- CoNiGeSi in Pmc21, (010) surface, 17.8 Å film: PBEsol electron work function 4.38 eV
- Ni1 Pd1 Si2 (0 1 0) in P21/m, No. 11, film thickness 5.1 Å: r2SCAN electron work function 4.61 eV
- Pt2GeSi in Pmn21, (100) surface, 7.2 Å film: PBE electron work function 4.77 eV
- monoclinic cobalt monogermanide (1 0 0), film thickness 17.4 Å: PBEsol electron work function 4.29 eV